Computed values

r2SCAN meta-GGA predicts that Zn2Ga2Sn2Sb5As [C2, monoclinic] has a lowest zone-centre optic mode frequency (negative when imaginary) of 43.93 cm-1.
HSE12 gives cadmium selenide [P4_2/mnm, tetragonal] a lowest zone-centre optic mode frequency (negative when imaginary) of 17.49 cm-1.
DFT (PBEsol) predicts that KAs4O6I [P6/mmm, hexagonal] has a lowest zone-centre optic mode frequency (negative when imaginary) of 40.12 cm-1.
r2SCAN meta-GGA gives wolframite-type NiMoO4 [P2/c] (+1.2% uniaxial strain along [100]) (remark: not the ground state) a lowest zone-centre optic mode frequency (negative when imaginary) of 106.6 cm-1.
DFT (PBEsol) gives BaAu2Sn2 [I4/mmm, tetragonal] (under +1.5% shear between [110] and [001]) a lowest zone-centre optic mode frequency (negative when imaginary) of 44.88 cm-1.
r2SCAN meta-GGA predicts that K2MgH3F [Immm] (+1% biaxial strain in the (001) plane) has a lowest zone-centre optic mode frequency (negative when imaginary) of 111.0 cm-1, an ε∞ (isotropic average) of 2.611 and a directionally averaged long-wavelength refractive index of 1.616.
PET-MAD-S 1.6 (machine-learned potential) predicts that Ag3Al5 [Cmm2, orthorhombic] has a lowest zone-centre optic mode frequency (negative when imaginary) of 68.32 cm-1.
vdW-DF3-opt1 gives pyrite-type silica (under 3 GPa) a lowest zone-centre optic mode frequency (negative when imaginary) of 326.7 cm-1.
DFT (PBEsol) gives In3AlAs2Sb2 [Cmm2] (+1% uniaxial strain along [010], other dimensions held) a lowest zone-centre optic mode frequency (negative when imaginary) of 41.72 cm-1.
r2SCAN meta-GGA predicts that Ca2Mg2Au4AlGa [C222] (-4.5% biaxial strain in the (010) plane, other dimensions held) has a lowest zone-centre optic mode frequency (negative when imaginary) of 31.02 cm-1.
SOGGA predicts that Cu6In2N [Fm-3m, cubic] has a lowest zone-centre optic mode frequency (negative when imaginary) of 56.38 cm-1.
SevenNet-0 (machine-learned potential) gives Ge5Si2C [P3m1, trigonal] ([11-20] axis strained uniaxially by -0.75%) a lowest zone-centre optic mode frequency (negative when imaginary) of 48.23 cm-1.
DFT (PBEsol) predicts that La2Ir2Ni [Immm, orthorhombic] ((001)-plane biaxial strain: +4.5%) has a lowest zone-centre optic mode frequency (negative when imaginary) of 60.41 cm-1.
DFT (PBEsol) gives MgZn3S2Te2 [Pm, monoclinic] a lowest zone-centre optic mode frequency (negative when imaginary) of 32.66 cm-1.
PET-OMAD-S (machine-learned potential) predicts that HfWGeSi3 [P4mm, tetragonal] has a lowest zone-centre optic mode frequency (negative when imaginary) of 115.2 cm-1.
PET-MAD-S 1.6 (machine-learned potential) predicts that Ga5P4Sb [R3m, rhombohedral] (under 1.5 GPa) has a lowest zone-centre optic mode frequency (negative when imaginary) of 44.01 cm-1.
PET-OMat-S (machine-learned potential) predicts that MoV2N [C2/m, monoclinic] has a lowest zone-centre optic mode frequency (negative when imaginary) of 190.2 cm-1.
HSE12s gives MoPt2Cu [P4/mmm, tetragonal] a lowest zone-centre optic mode frequency (negative when imaginary) of 98.82 cm-1.
PET-MAD-S 1.6+D3(BJ) (machine-learned potential) gives ScRhTe [F-43m, cubic] ((001)-plane biaxial strain: +0.75%) a lowest zone-centre optic mode frequency (negative when imaginary) of 176.1 cm-1.
r2SCAN meta-GGA gives Ga5N3As2 [R3m, rhombohedral] a lowest zone-centre optic mode frequency (negative when imaginary) of 50.26 cm-1.
DFT (PBEsol) gives InGa3NP2As [Pmm2] (-3% biaxial strain in the (001) plane) a lowest zone-centre optic mode frequency (negative when imaginary) of 67.93 cm-1.
EAM (force field) gives ZrTiPd [P4/nmm, tetragonal] ((001)-plane biaxial strain: +0.8%) (remark: doubtful: it relaxed to a cell whose proportions differ from the given one's by over 8%) a lowest zone-centre optic mode frequency (negative when imaginary) of 88.07 cm-1.
DFT (PBEsol) gives MgGa2SiN4 [Pmm2, orthorhombic] a lowest zone-centre optic mode frequency (negative when imaginary) of 143.7 cm-1, an average κL at 300 K of 57.88 W/m-K and a lattice thermal conductivity (κxx + κyy + κzz)/3 at 300 K with one isotope per element of 61.41 W/m-K.
r2SCAN meta-GGA gives BaMgTl3 [I-4m2, tetragonal] a lowest zone-centre optic mode frequency (negative when imaginary) of 13.73 cm-1.